compound	system	functional	remark	result
heavily thallium-doped 4H-SiC (P6_3mc) with 1.56% silicon-site substitution (7.6×10²⁰ cm⁻³)	charge-neutral periodic doping, hexagonal site bonded to 4 carbon atoms, cell fixed to the undoped r2SCAN lattice, dopant site symmetry 3m, no spin-orbit interaction	LAK on r²SCAN geometries	not checked against measurements	theoretical band gap Eg of the undoped host 3.008 eV
γ-InSe:P (R3m) with 6.25% of Se replaced by P (1.1 × 10^21 cm^-3)	bulk layered host, neutral dopants in periodic supercell geometry at the site neighboring 3 In (bottom half of the layer in z), lattice held at undoped r2SCAN+rVV10 values, site sym. 3m, w/o SOC	LAK on r²SCAN+rVV10 geometries	not checked against measurements	theoretical band gap Eg of the undoped host 1.149 eV
AlP (F-43m) at 6.25% Ge occupancy of the P site (1.5×10²¹ Ge atoms per cm³)	neutral dopants in a periodic supercell, undoped r2SCAN lattice parameters, without SOC	LAK on r²SCAN geometries	not checked against measurements	theoretical band gap Eg of the undoped host 2.399 eV
Ga-site-doped GaN (P63mc, [Y]/([Y]+[Ga]) = 6.25%, N_Y = 2.7×10²¹ cm⁻³)	neutral dopants in a periodic supercell, undoped r2SCAN lattice parameters, without SOC	LAK on r²SCAN geometries	not checked against measurements	theoretical band gap Eg of the undoped host 2.704 eV; theoretical energy gap between the highest occupied and lowest unoccupied bands of the doped cell on the k-point mesh 2.853 eV
InGaZnO4 (R3m) with Sc on 11.1% of the In sites (1.4×10²¹ cm⁻³)	crystal with Ga and Zn in separate layers, periodic array of neutral dopants, at the undoped r2SCAN lattice, no spin-orbit coupling	LAK on r²SCAN geometries	not checked against measurements	theoretical band gap Eg of the undoped host 1.981 eV; theoretical energy gap between the highest occupied and lowest unoccupied bands of the doped cell on the k-point mesh 2.102 eV
Pb-substituted InGaZnO4 (R3m, 25% of the Ga sublattice, 3.1×10²¹ cm⁻³)	Ga and Zn ordered into separate layers, periodic impurities in the neutral charge state, lattice vectors from r2SCAN before doping, SOC off	r²SCAN	not checked against measurements	theoretical band gap Eg of the undoped host 1.748 eV
MgZnO2 (Pmc21) with Si on 3.12% of the Mg sites (6.6×10²⁰ cm⁻³)	ordered alloy, periodic array of neutral dopants, at the undoped r2SCAN lattice, no spin-orbit coupling	r²SCAN	not checked against measurements	theoretical band gap Eg of the undoped host 2.659 eV
γ-InSe:Zn (R3m) with 6.25% of In replaced by Zn (1.1 × 10^21 cm^-3)	bulk layered host, neutral dopants in periodic supercell geometry at the site neighboring 3 Se and 1 In (bottom half of the layer in z), lattice held at undoped r2SCAN+rVV10 values, site sym. 3m, w/o SOC	r²SCAN on r²SCAN+rVV10 geometries	not checked against measurements	theoretical band gap Eg of the undoped host 0.814 eV